Calculated properties

Crystal, System, Method, Remark, Mean adsorption energy per adsorbate (negative if bound) (0.6 per nm²) [eV], Mean adsorption energy per adsorbate (negative if bound) (1.2 per nm²) [eV], Mean adsorption energy per adsorbate (negative if bound) (1.9 per nm²) [eV], Mean adsorption energy per adsorbate (negative if bound) (2.5 per nm²) [eV]
"1,3-CHD/Ir(111)", "1.61 nm² cell, chd: 1,3-cyclohexadiene", RPBE//rev-vdW-DF2, not checked against measurements, -0.86, -0.77, -0.67, -0.55